{"formula": "amorphous SiO2 with 4.1 OH per nm²", "case": "reaction O-H* + RuO4 → O-RuO3(OH)* at a full inhibitor layer of butanoic acid (bound by nPrCOOH + OH* → C4H7O2* + H2O; 3.4 per nm²), less one molecule per cell,, 1.45 nm² cell, gas at 10 Pa", "xc": "transition-state theory on optB88-vdW//r2SCAN+rVV10", "remark": "not checked against measurements; one patch of a glass that a learned potential made; the product can fall back, so it assumes a further step that takes 1 s; the slab has a lower form; with estimated vibrations", "log10 of the net rate per site in s⁻¹, ignoring competing reactions (150 °C)": -19.9, "log10 of the net rate per site in s⁻¹, ignoring competing reactions (250 °C)": -18.4, "log10 of the net rate per site in s⁻¹, ignoring competing reactions (350 °C)": -17.4}